DFT results

| Compound | System | Theory | Remark | Result |
|---|---|---|---|---|
| TiN(111), with a full layer of O in the places of the next N, and H on one O in three, carrying the product of O-H* + Ru(dmbd)(CO)3 → O-Ru(CO)3(dmbd·H)* | reaction Ru(CO)3(dmbd·H)* + H2 → Ru(CO)2(dmbd·H)(H2)* + CO, 0.93 nm² supercell | optB88-vdW//r2SCAN+rVV10 | not checked against measurements; a structure isn't fully relaxed | reaction energy to the adsorbed products, relative to the separated reactants 0.35 eV; gaseous product desorption energy 0.39 eV |
| amorphous HfO$_{2}$ surface bearing 6.7 OH groups per nm² | reaction O-H* + Y(MeCp)3 → O-Y(MeCp)2* + MeCpH (Y(MeCp)3 = tris(methylcyclopentadienyl)yttrium) at a full inhibitor layer of butanethiol (bound by BuSH + OH* → C4H9S* + H2O; 3.3 per nm²), 1.19 nm² supercell | optB88-vdW//r2SCAN+rVV10 | not checked against measurements; a spectator ligand has slipped on or left its metal; a surface atom is drawn up, over an unknown barrier; an unconfirmed saddle; crowded by its periodic images; one patch of a glass that a learned potential made | E$_{a}$ from the adsorbed state 2.06 eV |
| α-cristobalite SiO$_{2}$(101) surface with 4.9 Cl atoms per nm² | reaction Cl* + Hf(NEtMe)4 → NEtMe* + HfCl(NEtMe)3 (Hf(NEtMe)4 = tetrakis(ethylmethylamido)hafnium), 1.63 nm² supercell | optB88-vdW//r2SCAN+rVV10 | not checked against measurements | overall energy change of reaction from isolated reactants to isolated products -1.06 eV; reaction energy including product desorption, relative to the separated reactants, with the surface annealed -1.16 eV |
| bare W(110) | reaction WOCl4 → WOCl3* + Cl* at a full inhibitor layer of aniline (bound by aniline → C6H6N* + ½ H2; 2.7 per nm²), 1.48 nm² cell | rev-vdW-DF2//r2SCAN+rVV10 | not checked against measurements; from a constrained structure, not a true saddle; the adsorbed precursor is ionized, so this holds only at about one per cell | E$_{a}$ from the adsorbed state 0.42 eV |